Crystal	Method	Energy from the start [eV]
Si: silicon with 1 In and 2 Si added, in charge state +2, structure 5bba5c	PBEsol	-1.38